## monoclinic HfO2 in P21/c, interstitial N, charge 0, spin 1/2, about C1 symmetry, nucleus: O with 1 N at 1.39 Å and 3 Hf at 2.17 to 2.30 Å, 1.39 Å from the atom with the most spin
HSE results
a_iso(¹⁷O): -20.4 MHz
anisotropic ¹⁷O hyperfine coupling constant b (A∥ = a + 2b): -35.3 MHz
¹⁷O quadrupolar coupling constant C_Q: -9.72 MHz
electric field gradient asymmetry parameter: 0.28
integrated spin magnetization in the atom's Voronoi volume: 0.186 electrons
atomic s spin population ρ_s (PAW sphere): 0.003 electrons

## α-quartz silicon dioxide, Au_Si defect, charge -2, spin 1/2, about C1 symmetry, nucleus: O with 1 Si at 1.56 Å and 1 Au at 2.22 Å, 2.22 Å from the atom with the most spin
HSE results
a_iso(¹⁷O): -83.8 MHz
anisotropic ¹⁷O hyperfine coupling constant b (A∥ = a + 2b): -25.0 MHz
integrated spin magnetization in the atom's Voronoi volume: 0.150 electrons
atomic s spin population ρ_s (PAW sphere): 0.011 electrons
l = 1 component of the spin population in the atom's PAW sphere: 0.130 electrons

## alpha-aluminium oxide in R-3c, O_i defect, charge +1, spin 1/2, about C1 symmetry, nucleus: O with 4 Al at 1.87 to 1.99 Å, 2.34 Å from the atom with the most spin
r2SCAN on HSE06 geometries results
remark: in a test radical the isotropic part was over 25% off the all-electron value
a_iso(¹⁷O): -8.54 MHz
anisotropic ¹⁷O hyperfine coupling constant b (A∥ = a + 2b): -8.04 MHz

## bixbyite indium sesquioxide, H_i-O_i, charge 0, spin 1/2, about C1 symmetry, nucleus: O with 4 In at 2.16 to 2.22 Å, 2.52 Å from the atom with the most spin
r2SCAN on HSE06 geometries results
remark: this charge is never the stable one; in a test radical the isotropic part was over 25% off the all-electron value
a_iso(¹⁷O): -26.7 MHz
anisotropic ¹⁷O hyperfine coupling constant b (A∥ = a + 2b): -19.3 MHz

## monoclinic IGZO in P2/m, N_O-Si_Ga, Ga and Zn ordered in rows, charge +1, spin 1/2, on the O site with 2 Ga and 2 Zn at a mean 2.03 Å, about C1 symmetry, nucleus: O with 1 Ga at 1.85 Å and 2 Zn at 1.95 to 1.96 Å, 2.67 Å from the atom with the most spin
PBEsol on HSE06 geometries results
a_iso(¹⁷O): -26.1 MHz
anisotropic ¹⁷O hyperfine coupling constant b (A∥ = a + 2b): -13.3 MHz
¹⁷O quadrupolar coupling constant C_Q: 3.40 MHz
integrated spin magnetization in the atom's Voronoi volume: 0.082 electrons